First-principles data

O in place of one Ni atom 1.6 Å below the Ni/Si-terminated NiSi(010) surface, axes b < a < c, O relaxes off the site by r²SCAN+rVV10 on rescaled rev-vdW-DF2 geometries (remark: the same calculation in rev-vdW-DF2 missed its lab check on pure metals) => substitutional formation energy (O from H$_2$O(g) − H$_2$(g), Ni to ferromagnetic solid Ni) 0.12 eV, seg. energy (ref. like site at depth 5.0 Å, negative favors this site) -2.23 eV
Ir in place of one Ti atom 1.0 Å below the Si-terminated C54-TiSi2(111) surface, axes a < b < c by rev-vdW-DF2 (remark: this method missed its lab check on pure metals; the clean surface is partly reconstructed) => Ir-for-Ti substitution energy vs. solid iridium and titanium -0.04 eV, seg. energy (ref. like site at depth 4.7 Å, negative favors this site) -1.06 eV